Simulation summary

KRbU2O6 [Fm-3m] (ε = +3% along [111], all other strain components zero) was studied in MACE-MPA-0 (machine-learned potential), where its energy relative to the unstrained cell equals 8.531 meV/atom and its uniaxial stress, positive in tension equals 5.463 GPa.
Ge3SeTe2 [Pmmn] (+1% biaxial strain in the (100) plane) was studied in r2SCAN, where its energy relative to the unstrained cell equals 0.608 meV/atom and its mean in-plane stress, positive in tension equals 0.514 GPa.
Within MACE-MPA-0 (machine-learned potential), La2Ni4CoSi3 [P-4m2] (+1.8% [100]/[001] shear strain) is found to have an energy relative to the unstrained cell of 0.673 meV/atom and a shear stress of 0.741 GPa.
tungsten mononitride (WN) [P6_3mc] (under biaxial strain of -0.8% in the (0001) plane) was studied in PET-OMAD-S (machine-learned potential), where its energy relative to the unstrained cell equals 2.293 meV/atom and its mean in-plane stress, positive in tension equals -4.639 GPa.
Ta2W9Mo [P-3m1] (under biaxial strain of -0.8% in the (11-20) plane) was studied in PET-OMAD-S (machine-learned potential), where its energy relative to the unstrained cell equals 2.674 meV/atom and its mean in-plane stress, positive in tension equals -3.442 GPa.
Within MACE-MPA-0+D3(BJ) (machine-learned potential), NaHg2GaS4 [I-42m] (+0.75% biaxial strain in the (001) plane) is found to have an energy relative to the unstrained cell of 0.229 meV/atom and a mean in-plane stress, positive in tension of 0.204 GPa.
V6Cu3Ag [Amm2] (+1% biaxial strain in the (100) plane) was studied in SevenNet-0 (machine-learned potential) (remark: doubtful: it relaxed to a cell whose proportions differ from the given one's by over 8%), where its energy relative to the unstrained cell equals 1.814 meV/atom and its mean in-plane stress, positive in tension equals 2.087 GPa.
Within PET-OMat-S (machine-learned potential), Ru2RhNi2Ga5 [R-3m] (ε_[0001] = +0.5%, uniaxial) is found to have an energy relative to the unstrained cell of 0.191 meV/atom and a uniaxial stress, positive in tension of 0.912 GPa.